Computed values

According to DFT-HSE06, a missing O atom with 2 La in place of 2 of its Hf neighbours near the interface of monoclinic HfO₂(001) on amorphous SiO₂ (interface 1, 0.2 Å deep in the monoclinic HfO₂) (remark: one site in one model; the defect moves or rebonds away from this site) has a total spin magnetization in charge state 0 of 0.00 Bohr magnetons. According to harmonic transition-state theory on RPBE//rev-vdW-DF2, the reaction CO* → C* + O* on Si-terminated tetragonal WSi2(112) precovered with 14.5 Si per nm² (periodic surface cell of 1.24 square nanometres) (remark: the surface itself rearranges; the search may have missed a lower arrangement of the layer) has a log10(k_1/s⁻¹), forward step, T = 200 °C of 9.1, a log10(k_1/s⁻¹), forward step, T = 300 °C of 9.8, a log10(k_1/s⁻¹), forward step, T = 400 °C of 10.3 and a log10 of the reactive sticking probability at 300 °C of -3.0. At the harmonic transition-state theory on rev-vdW-DF2 level, the reaction Ru(dmpd)2* + O* → Ru(dmpd)* + CH3C(CH2)CHC(CH3)CH2O* on Ru(10-11) (dmpd: 2,4-dimethylpentadienyl) (remark: this method missed its lab check on barriers; the path may rise further; a lower path, on which other bonds change too, may exist; only an estimate, as no saddle converged) shows a common logarithm of the rate constant of the forward reaction in s⁻¹ per site, at 200 °C and unit coverages of 6.6, a common logarithm of the rate constant of the forward reaction in s⁻¹ per site, at 300 °C and unit coverages of 7.6, a common logarithm of the rate constant of the forward reaction in s⁻¹ per site, at 400 °C and unit coverages of 8.4 and a common logarithm of the rate constant of the back reaction in s⁻¹ per site, at 300 °C and unit coverages of -15.6. According to DFT-r2SCAN, a Zn atom (bonded to 5 O; 3.92 Å from the defect) at an O vacancy holding two H (charge 0; as two H on metals; the missing O was bonded to 1 Ga and 3 Zn; nearest metals Ga at 1.6 Å, Zn at 2.1 Å, Zn at 2.2 Å, Zn at 3.0 Å and Zn at 3.5 Å) in amorphous Ga-Zn oxide (Ga:Zn = 1:5) (remark: not checked against measurements; a learned potential made the glass; includes a lasting rearrangement of the glass; with the core hole its sign may differ) has an initial-state Zn 1s binding energy relative to the average for zinc in the defect-free film of -0.18 eV and an initial-state Zn 1s core-level shift (CLS) from the same atom's binding energy in the pristine structure of -0.23 eV. According to B3LYP-D4/C-PCM, the first transition state in the aqueous cleavage of the Ge-Si bond of Ge(OH)-Si at a corner of a ten-atom cage cut from silicon and capped with H, as on a (111) face, with Si elsewhere (a cluster model of SiGe) by OH⁻ (3 further explicit waters, etchant at 1 mol/L, associative path; at this point: Ge-O forms) has a distance between the central Ge and the leaving Si of 2.486 Å, a magnitude of the imaginary vibrational frequency of 77 1/cm, a Ge-O distance (forming bond) of 2.428 Å and a forming bond–leaving group bond angle of 174 °. At the optB86b-vdW on r2SCAN geometries level, vacancy-assisted silicon migration in TaN (#189) (at a Ta lattice site with a paired Ta vacancy, rich limits bounded by the pure elements or by spontaneously forming vacancies, no competing compounds included) (remark: the same calculation in r2SCAN missed its lab check; may not be converged with the cell's size; diffusion in real samples may be far faster) shows an activation energy of diffusion with equilibrium vacancies, Ta-rich of 6.65 eV and an activation energy of diffusion with equilibrium vacancies, N-rich of 3.97 eV. According to DFT (LDA), wurtzite GaN alloyed with In at 16.7% of the cation sites ((0001)-oriented film at -1% epitaxial strain, biaxial, one Ga₄₀In₈N₄₈ special quasirandom structure, uniform switching through the hexagonal layered (h-BN-type) phase) (remark: not checked against measurements) has an energy barrier for polarization reversal of 603.9 meV per formula unit, a reaction energy of polarization switching, E_final − E_initial, without dopant rearrangement of 0.2 meV per formula unit and a c-axis spontaneous polarization, half the polarization change on switching of 135.5 μC cm⁻². According to DD-r2SCAN, Au_Si in zinc-blende Si₀.₅Ge₀.₅ (ordered compound, not a random alloy, M_tot(q = 0) = 1 μB, M_tot(q = -1) = 0 μB) (remark: the spin is unsure; such barriers missed their lab check, and real ones can be far lower) has a Marcus barrier for conduction-band electron capture by the 0 charge state of 0.71 eV and a Marcus hole-capture barrier, q = -1 of 0.37 eV. According to r2SCAN+rVV10//rev-vdW-DF2, the decomposition step of surface-bound cyclic C(CF₃)CHC(CF₃)OSiHO to cyclic C(CF₃)CHC(CF₃)OSiO plus adsorbed H on Ir(111) (remark: the same calculation in rev-vdW-DF2 missed its lab check; the saddle is mainly another motion than the bond's breaking) has a barrier height from the adsorbed reactant to the transition state of 0.84 eV. At the LAK on r2SCAN geometries level, an H atom (neighbours Zn at 1.64 Å (which has 4 O), In at 2.00 Å (4 O); nearest O at 2.63 and 2.73 Å) at an O vacancy holding one H (charge -1; as H on metal; the missing O was bonded to 1 In, 1 Ga and 1 Zn; nearest metals Ga at 1.6 Å, Zn at 1.7 Å, In at 2.5 Å, Zn at 3.2 Å and Ga at 3.2 Å) in amorphous In-Ga-Zn-O (In:Ga:Zn = 1:2:1) (remark: such values missed their lab check, which had only other elements; a learned potential made the glass; metals trap two of the electrons, and in HSE06 such forms are almost never as stable as charge +1) shows a ²H NMR quadrupolar coupling parameter C_Q of 0.049 MHz and a η (EFG) of 0.63. At the PBEsol ΔSCF on r2SCAN+rVV10 geometries level, a surface Ga atom (bonded to 5 O; 1.7 Å below the adsorbate-free surface's top heavy atom) beside reacted B2H6 (split into B2H5 (on O) and H (on Ga)) on bare β-Ga₂O₃ (010) surface (adsorbate coverage of 0.73 per nm²) (remark: its lab check passed, but had no case like this; the surface is metastable, as it has a lower form; its calibration, in a metal, may not carry over; other products may be lower) shows a Ga 2p3/2 core-level binding energy (CLBE, from the surface's pre-adsorption vacuum level, aligned to one measured peak) of 1122.96 eV. According to PBEsol ΔSCF on r2SCAN geometries, an O atom (bonded to 2 Si at 1.61 to 1.66 Å with an angle of 138°; 2.4 Å from the defect's centre; 3.7 Å into the amorphous SiO2 from the electrode's outer plane) at an O vacancy (1.9 Å into the amorphous SiO2 from the electrode's outer plane) in a stack of amorphous SiO2 between TiN(001) electrodes with 1.7 more O per nm² (remark: atoms' shifts narrowly missed their lab check; one small model of the interface; the oxide's binding energies are probably too high) has a Fermi-level-referenced O 1s binding energy (calibrated with one measured line) of 531.69 eV. At the PW6B95-D3(BJ)//ωB97X-D3(BJ) level, the reactant complex of the gas-phase abstraction Ti(CH3)2Cp2 + O → Ti(CH2)(CH3)Cp2 + OH (triplet) (remark: not checked against measurements) shows a ΔH_298 with respect to the isolated reactants of -11.5 kJ/mol. According to HISS, self-trapped holes (a peroxide at charge +2) in amorphous In-Ga oxide (In:Ga = 1:5) (on atoms within a few Å of an O site at the top of the valence band, originally bonded to Ga at 1.85 Å, Ga at 1.90 Å, In at 2.23 Å) (remark: a learned potential made the glass; not checked against measurements, and a related check on crystals missed; one site in one model) has a (0/+2) thermodynamic transition level below the conduction band edge of 2.80 eV and a (0/+2) thermodynamic transition level above the valence band edge of 1.47 eV. According to LAK on r2SCAN geometries, a Zn atom (bonded to 4 O at 1.97 to 2.07 Å) in amorphous In-Ga-Zn oxide (In:Ga:Zn = 1:4:1) (defect-free, quenched sample 3) (remark: such values missed their lab check; a learned potential made the glass) has a ⁶⁷Zn C_Q of -11.1 MHz. According to r2SCAN-D4/SMD//B3LYP-D4, the wet-etch step in which HF in water breaks the Si-O bond of the SiO₂ cluster model SiF₃-OSi(OH)₃ (1 additional explicit water molecule(s), etchant 1 mol/L, associative pathway) (remark: this method missed its lab check; the change with temperature is unreliable; rough, as its top isn't a saddle) has a log10 of the Eyring rate constant per bond (s⁻¹) at 80 °C and 1 M etchant of 6.8. At the DD-r2SCAN level, a Zn_Al-Hᵢ pair in wurtzite AlN (M_tot = 1 μ_B at q = -1, M_tot = 0 μ_B at q = -2) (remark: one charge is never the lowest (negative U); the pair isn't bound at some charges; such values missed their lab check) shows a classical (Franck-Condon) emission energy for radiative electron capture at charge -1 of 1.63 eV, an optical ionization energy (vertical) for electron detrapping from charge -2 of 4.61 eV, a vertical optical emission energy, defect to valence band, charge -2 before capture of 2.04 eV and a vertical hole photoionization energy of the defect in charge state -1 of 5.01 eV. At the DFT-r2SCAN level, a C_Si-Hf_Si pair in β-Si₃N₄ (#176) (M_tot = 1 μ_B at q = -1, M_tot = 0 μ_B at q = -2) (remark: it has rearranged away from the named sites; from an extrapolated curve; such values missed their lab check) shows a structural relaxation energy of the q = -1 state from the atomic positions of the q = -2 state of 2.77 eV. According to r2SCAN with HSE06 band edges, vanadium substituting for carbon in Si₂CN₄ (#41) (using elemental reference phases for the atomic chemical potentials) (remark: not converged with the cell's size; not checked against measurements) has a defect formation energy with E_F halfway between the VBM and CBM of 1.28 eV and a lowest-formation-energy charge state at midgap of 0.00 e. At the PBEsol ΔSCF on r2SCAN+rVV10 geometries level, an Al atom (in C4H10AlO; bonded to O and C, and to 3 O of the surface) of the adsorbed product of the step O-H* + AlMe2(OiPr) → O-AlMe(OiPr)* + CH4 on hydroxylated monoclinic ZrO₂(001) surface (7.5 bridging OH/nm²) (adsorbate coverage of 0.93 per nm²) (remark: not checked against measurements; the product may have lower forms) shows an Al 2p3/2 binding energy shift vs. gaseous dimethylaluminum isopropoxide (reference Al bonded to O and 2 C) of -1.20 eV. At the DFT-r2SCAN level, B on Si's site next to B on Si's site in 4H-SiC (P63mc) (4H polytype, charge 0, C1 symmetry, local vibrational mode: the 3rd highest of 4, mostly of atoms other than the defect's B and B, in a phonon gap) (remark: its lab check passed, but had no case like this) shows a Δω_harm (¹¹B → ¹⁰B, both defect B atoms) of 1.1 1/cm. According to r2SCAN-D4/SMD//B3LYP-D4, the aqueous cleavage of the Si-N bond of Si(NH2)(OH)2-NHSiH3 (a cluster model of silicon nitride) by two HF (3 further explicit waters, etchant at 1 mol/L, its parts already together, associative path) (remark: this method missed its lab check; no saddle was found, so a constrained structure stands in for it) has a G(TS3, Si-N breaking) − ΣG(isolated reactants) at 25 °C of -37.8 kJ/mol. According to r2SCAN+rVV10, a C atom (in C13H17HfO; bonded to H, 2 C and Hf; one of 8 alike) of reacted Hf(MeCp)2Me(OMe) (split into C13H17ClHfO (with Cl from the slab, with no bond to the surface) and CH3 (on Si)) on Cl-terminated Si(100)-(2×1) (one Cl per dimer atom) (adsorbate coverage of 0.42 per nm²) (remark: other products may be lower) has a bonded C–H distance of 1.08 Å, a min. C-C bond distance of 1.41 Å, a longest C–C bond length of 1.43 Å, a bonded C–Hf distance of 2.54 Å and a height along the surface normal, measured from the adsorbate-free slab's topmost heavy atom of 2.6 Å. According to r2SCAN + a Boltzmann size-effect model, CaAu₂ (#74) ((010) single crystal, in-plane transport perpendicular to [100], fully diffuse surface scattering (p = 0)) (remark: not checked against measurements; its bulk resistivity comes from a calculation that missed its lab check) has a ρ_film (5 nm, 295 K) of 24.1 micro-ohm cm, a ρ_film (10 nm, 295 K) of 18.2 micro-ohm cm and a ρ_film (20 nm, 295 K) of 15.1 micro-ohm cm.